Simulation summary

## RhSn (P63/mmc)
GGA-PBE results
lowest optical phonon at the zone centre (negative if imaginary): 135.7 cm⁻¹

## Sc2In2GaN5 (Cm)
GGA-PBEsol results
lowest optical phonon at the zone centre (negative if imaginary): 112.9 cm⁻¹
mean electronic relative permittivity: 9.368
long-wavelength refractive index (mean over directions): 3.061